| crystal | symmetry | method | remark | result |
|---|---|---|---|---|
| Al2RuW | I4/mmm | MACE-MPA-0 (machine-learned potential) | - | elastic stiffness coefficient c44 91.66 GPa; Poisson's ratio νH in the Hill approximation 0.406; polycrystalline longitudinal sound velocity 5.180 km s⁻¹; vt (polycrystal) 2.062 km s⁻¹; Debye temperature from elastic constants 284.8 K |
| TiNb2AlC2 | P63/mmc | PET-MAD-S 1.6 (machine-learned potential) | - | elastic stiffness coefficient c44 162.0 GPa; Poisson's ratio νH in the Hill approximation 0.206; polycrystalline longitudinal sound velocity 7.802 km s⁻¹; vt (polycrystal) 4.747 km s⁻¹; Debye temperature from elastic constants 663.4 K |
| ScRu2GeP | I4mm | PET-MAD-S 1.6 (machine-learned potential) | - | elastic stiffness coefficient c44 53.30 GPa; Poisson's ratio νH in the Hill approximation 0.312; polycrystalline longitudinal sound velocity 5.737 km s⁻¹; vt (polycrystal) 2.999 km s⁻¹; Debye temperature from elastic constants 398.2 K |
| SrAgSeCl | P4/nmm | PET-OMAD-S (machine-learned potential) | - | elastic stiffness coefficient c44 21.14 GPa; Poisson's ratio νH in the Hill approximation 0.312; polycrystalline longitudinal sound velocity 3.526 km s⁻¹; vt (polycrystal) 1.845 km s⁻¹; Debye temperature from elastic constants 215.7 K |
| Zn2SnSiAs4 | I-42m | LDA | - | elastic stiffness coefficient c44 51.47 GPa; Poisson's ratio νH in the Hill approximation 0.267; polycrystalline longitudinal sound velocity 4.846 km s⁻¹; vt (polycrystal) 2.732 km s⁻¹; Debye temperature from elastic constants 320.7 K |
| F6GaNaSn | P312 | PET-MAD-S 1.6 (machine-learned potential) | - | elastic stiffness coefficient c44 29.94 GPa; Poisson's ratio νH in the Hill approximation 0.364; polycrystalline longitudinal sound velocity 4.383 km s⁻¹; vt (polycrystal) 2.027 km s⁻¹; Debye temperature from elastic constants 279.6 K |
| CGeY2 | R-3m | PET-OMat-S (machine-learned potential) | - | elastic stiffness coefficient c44 46.60 GPa; Poisson's ratio νH in the Hill approximation 0.257; polycrystalline longitudinal sound velocity 5.149 km s⁻¹; vt (polycrystal) 2.947 km s⁻¹; Debye temperature from elastic constants 354.3 K |
| CGe9Sn2 | P3m1 | SevenNet-0 (machine-learned potential) | doubtful: it relaxed to a cell whose proportions differ from the given one's by over 8% | elastic stiffness coefficient c44 10.87 GPa; Poisson's ratio νH in the Hill approximation 0.418; hardness (Vickers, empirical estimate) 1.194 GPa; polycrystalline longitudinal sound velocity 3.245 km s⁻¹; vt (polycrystal) 1.215 km s⁻¹; Debye temperature from elastic constants 143.7 K |